Mn2AgGeTe4 (space group I-42m, No. 121) | r²SCAN+rVV10 | saturation magnetisation μ_0M_s: 0.42 T | degree of spin polarisation at the Fermi energy: -32 %
CrV12Si3 (space group Pmmm, No. 47) | r2SCAN | saturation magnetisation μ_0M_s: 0.055 T | degree of spin polarisation at the Fermi energy: -14 %
Sr3La (space group P-6m2) | r2SCAN | saturation magnetisation μ_0M_s: 0.056 T | degree of spin polarisation at the Fermi energy: 34 %
WFe4Pt (space group F-43m) | r2SCAN | saturation magnetisation μ_0M_s: 1.33 T | degree of spin polarisation at the Fermi energy: -24 %
Al2Fe8Si (space group C2/m, No. 12) | r2SCAN | saturation magnetisation μ_0M_s: 1.74 T | degree of spin polarisation at the Fermi energy: -37 %
Fe5Ti3B2 (space group P4/mbm, No. 127) | r2SCAN | saturation magnetisation μ_0M_s: 0.36 T | degree of spin polarisation at the Fermi energy: -50 %
CrCl3·6H2O (space group R-3c, No. 167) | r²SCAN+U+rVV10 | saturation magnetisation μ_0M_s: 0.15 T
RhNi3La2As4 (space group P-4m2, No. 115) | r2SCAN | saturation magnetisation μ_0M_s: 0.076 T | degree of spin polarisation at the Fermi energy: -11 %
Ba4Pt (space group P2/m) | r²SCAN+rVV10 | saturation magnetisation μ_0M_s: 0.019 T | degree of spin polarisation at the Fermi energy: 11 %
Pa4SrO10 (space group I4/mmm, No. 139) | r2SCAN | saturation magnetisation μ_0M_s: 0.11 T | degree of spin polarisation at the Fermi energy: 78 %
CrGaCsF6 (space group Imma, No. 74) | r²SCAN+U | saturation magnetisation μ_0M_s: 0.33 T
NiPd6Sb (space group C2/m) | r2SCAN | saturation magnetisation μ_0M_s: 0.14 T | degree of spin polarisation at the Fermi energy: -20 %